Formula & Functional & Remark & Result \\
\hline
Pnma NdScO3(001) on Pnma SrHfO3(001) & r2SCAN+rVV10 & - & separation work 3.29 J/m2; minimum interfacial distance 2.08 Å; dipole potential step across the interface -0.19 eV \\
Al$_{0.125}$In$_{0.875}$P/In$_{0.6875}$Al$_{0.25}$Ga$_{0.0625}$As on InP(001) & HSE06 + spin-orbit coupling & - & conduction-band offset (second layer minus the first layer) -0.289 eV; valence-band offset (first layer minus the second layer) -0.373 eV; calculated energy gap of the first layer 1.573 eV; calculated energy gap of the second layer 0.911 eV \\
NaCl-type InTe(111) deposited on CdI2-type PdTe$_{2}$(0001) & r2SCAN+rVV10 & - & separation work 0.76 J/m2; minimum interfacial distance 2.87 Å; work function difference (film minus the substrate) -0.70 eV \\
trigonal Er$_{2}$O$_{2}$Se(01$\bar{1}$1) on top of orthorhombic TlF(100) & r2SCAN+rVV10 with HSE06 band edges & 4f levels left out & valence-band offset (film minus the substrate) 1.40 eV; conduction-band offset (film minus the substrate) 0.88 eV \\
diamond(111) covered by V$_{2}$AlC & r2SCAN with HSE06 band edges & this method failed its lab check & φ$_{Bn}$ 4.27 eV; φ$_{Bp}$ 1.03 eV \\
orthorhombic Ru$_{2}$Si(001) deposited on tetragonal Th$_{2}$N$_{2}$Te(102) & r2SCAN+rVV10 & this method failed a lab check: work of separation & separation work 1.68 J/m2 \\
ZnO(000$\bar{1}$) covered by Pt$_{3}$Sn & r2SCAN with HSE06 band edges & this method failed its lab check & φ$_{Bn}$ -0.25 eV; φ$_{Bp}$ 2.75 eV \\
interface between crystalline Zr$_{3}$WC$_{4}$ and HfO$_{2}$, with 2 interfacial O atoms per nm² & r²SCAN & a learned potential made the glass & work function Φ of the detached electrode 5.171 eV; W$_{sep}$ (unrelaxed) 3.355 J/m2 \\
Ru(0001)–MgO(110) interface & r2SCAN+rVV10 with HSE06 band edges & - & φ$_{Bn}$ 3.13 eV \\
tetragonal Nd$_{2}$O$_{2}$Te(103) deposited on cubic ZnTe(110) & r2SCAN+rVV10 & - & separation work 0.62 J/m2; minimum interfacial distance 2.00 Å; dipole potential step across the interface -1.31 eV \\
hexagonal BeO(10$\bar{1}$0) deposited on rhombohedral InSe(0001) & r2SCAN+rVV10 & - & separation work 0.28 J/m2; minimum interfacial distance 3.11 Å; dipole potential step across the interface -0.02 eV \\
SrGe$_{0.75}$Zr$_{0.25}$O$_{3}$/CaGeO$_{3}$ on YGaO$_{3}$(001) & a dielectric-dependent hybrid + spin-orbit coupling & this method failed a lab check: barrier for electrons & conduction-band offset (second layer minus the first layer) -0.829 eV \\